Computed values

Compound	Space group	Case	Functional	Remark	Result
LaIrIn$_{5}$	P4/mmm	biaxial ε$_{∥}$ = -0.8%, (001) plane	PET-MAD-S 1.6 (machine-learned potential)	-	volume 23.8 Å³/atom
AlB$_{2}$N$_{3}$	Cmc2$_{1}$	biaxial ε$_{∥}$ = +1.6%, (010) plane	DFT (PBE)	-	mean electron effective mass 0.93 m_e
MgZr$_{3}$	Pm$\bar{3}$m	-	EAM (force field)	-	bulk modulus 106 GPa
LuSi$_{2}$TaO$_{8}$	I$\bar{4}$	-	MACE-MPA-0+D3(BJ) (machine-learned potential)	-	volume 9.8 Å³/atom
SnSi$_{2}$	I4/mmm	-	DFT-LDA	-	density of states within about 0.2 eV of the Fermi level 0.458 states/eV per atom
MgCo$_{2}$O$_{3}$	P3m1	under 16 GPa pressure	DFT (PBE)	doubtful	density of states within about 0.2 eV of the Fermi level 0.692 states/eV per atom; spin polarisation near the Fermi level -56.44 %
PbSn	Pm$\bar{3}$m	-	MACE-MPA-0 (machine-learned potential)	-	volume 29.6 Å³/atom
PtSi$_{3}$P$_{2}$	P1	-	r2SCAN meta-GGA	-	calculated smallest direct gap 1.392 eV